Simulation summary

URu2Rh in P4/mmm by r2SCAN meta-GGA => reflectance at a wavelength of 450 nm 63 %, reflectance at a wavelength of 550 nm 61 %, reflectance at a wavelength of 633 nm 65 %, reflectance at a wavelength of 650 nm 65 %
AuY2As in Cmcm, orthorhombic by r2SCAN meta-GGA => reflectance at a wavelength of 450 nm 40 %, reflectance at a wavelength of 550 nm 40 %, reflectance at a wavelength of 633 nm 35 %, reflectance at a wavelength of 650 nm 35 %